{"compound": "ring-opening step cyclo[C(CHC)CHCHCHCH]* -> CHCHCHCHCCHC* on the Rh(111) surface", "method": "non-spin-polarized r²SCAN+rVV10//rev-vdW-DF2", "remark": "the same calculation in rev-vdW-DF2 missed its lab check; these minima needn't be the lowest", "forward barrier height from the neighbouring reactant-side minimum to the transition state [eV]": 1.163, "transition-state energy relative to the local minimum just after it on the reaction path [eV]": 0.954}
{"compound": "decomposition of adsorbed CHCHO to adsorbed HCO and adsorbed CH on the Mo(111) surface", "method": "non-spin-polarized r²SCAN+rVV10//rev-vdW-DF2 in VASP", "remark": "the same calculation in rev-vdW-DF2 missed its lab check; these minima needn't be the lowest", "forward barrier height from the neighbouring reactant-side minimum to the transition state [eV]": 0.523, "transition-state energy relative to the local minimum just after it on the reaction path [eV]": 0.404}
{"compound": "C2H5* → C2H4* + H* on Ir(211)", "method": "non-spin-polarized r²SCAN+rVV10//rev-vdW-DF2", "remark": "the same calculation in rev-vdW-DF2 missed its lab check; these minima needn't be the lowest", "forward barrier height from the neighbouring reactant-side minimum to the transition state [eV]": 0.208, "transition-state energy relative to the local minimum just after it on the reaction path [eV]": 0.963}
{"compound": "reaction MoO(OH)Br2* → MoO2Br2* + H* on β-Mo2N(001)", "method": "non-spin-polarized r²SCAN+rVV10//rev-vdW-DF2 in VASP", "remark": "the same calculation in rev-vdW-DF2 missed its lab check; these minima needn't be the lowest", "forward barrier height from the neighbouring reactant-side minimum to the transition state [eV]": 0.941, "transition-state energy relative to the local minimum just after it on the reaction path [eV]": 0.729}